{"formula": "Cu2 Ni3 Ru2", "sg": "R3̄m", "xc": "GGA-PBEsol", "density of states within about 0.4 eV of the Fermi energy [states/eV per atom]": 1.203, "spin polarisation in the vicinity of the Fermi level [%]": -36.00, "maximum local spin moment [μ_B]": 0.674}
{"formula": "Ge2 O6 Sn1 Zn1", "sg": "R3", "case": "neutral interstitial F, 40-atom simulation cell", "xc": "HISS", "density of states within about 0.4 eV of the Fermi energy [states/eV per atom]": 0.036}
{"formula": "Ir2 Tl1 U2", "sg": "P4/mbm", "xc": "HISS", "density of states within about 0.4 eV of the Fermi energy [states/eV per atom]": 0.495, "spin polarisation in the vicinity of the Fermi level [%]": 9.82, "maximum local spin moment [μ_B]": 1.888}
{"formula": "As2 Bi1 Sr5", "sg": "Fmmm", "case": "substitutional Sb impurity at the As site, 1-in-8 replacement", "xc": "r²SCAN", "density of states within about 0.4 eV of the Fermi energy [states/eV per atom]": 0.291}
{"formula": "Al1 Cu2 Pt1", "sg": "I4̄m2", "xc": "mBEEF", "density of states within about 0.4 eV of the Fermi energy [states/eV per atom]": 0.330}
{"formula": "Al4 Ga4 Mg5", "sg": "I4/m", "xc": "BEEF-vdW", "density of states within about 0.4 eV of the Fermi energy [states/eV per atom]": 0.368}
{"formula": "Al4 Cu1 Ni1", "sg": "P3̄m1", "case": "neutral Ni monovacancy, 24-atom simulation cell", "xc": "r2SCAN-L", "density of states within about 0.4 eV of the Fermi energy [states/eV per atom]": 0.383}
{"formula": "Ba4 Bi3 O12 Sc1", "sg": "Im3̄m", "case": "substitutional In impurity at the Bi site, 1-in-6 replacement", "xc": "GGA-PBEsol", "remark": "doubtful: the cells may differ in a second way, such as a distortion that only some of them made, so their differences needn't come from the stated change", "density of states within about 0.4 eV of the Fermi energy [states/eV per atom]": 0.088}
{"formula": "In1 Sc1", "sg": "P4/mmm", "case": "substitutional Hf impurity at the Sc site, 1-in-16 replacement", "xc": "vdW-DF-cx", "density of states within about 0.4 eV of the Fermi energy [states/eV per atom]": 0.879}
{"formula": "Pt4Ni", "sg": "I4/m", "case": "neutral O interstitial, 30-atom cell", "xc": "GGA-PBEsol", "density of states within about 0.4 eV of the Fermi energy [states/eV per atom]": 1.494, "spin polarisation in the vicinity of the Fermi level [%]": -13.67, "total magnetic moment per cell [μ_B]": 6.068, "maximum local spin moment [μ_B]": 0.577}
{"formula": "Hf1 In2 Pd1", "sg": "P4/mmm", "case": "neutral Hf interstitial, 32-atom simulation cell", "xc": "r²SCAN", "density of states within about 0.4 eV of the Fermi energy [states/eV per atom]": 0.430}
{"formula": "B2 Nb1 Ta1", "sg": "P4/mmm", "xc": "MS-PBEl", "density of states within about 0.4 eV of the Fermi energy [states/eV per atom]": 0.205, "enthalpy of mixing ΔH_mix from the Fm3̄m end members TaB and NbB [meV per atom]": -1.831}